Ge-centred dangling bond with Si₂Ge back-bonds near the SiO<sub>2</sub>/Si<sub>0.75</sub>Ge<sub>0.25</sub>(001) interface with Si<sub>0.75</sub>Ge<sub>0.25</sub> at its own relaxed lattice constant, 0.9 Å into the Si0.75Ge0.25 from interface 1, total charge 0, reaction: Ge• + H2 → Ge-H + H
functional: LC-ωPBE
remark: one path at one site in one model; an end point may not be fully relaxed; the same calculation in HSE06 missed its lab check
reaction energy ΔE<sub>r</sub> with non-interacting reactants and non-interacting products: 1.12 eV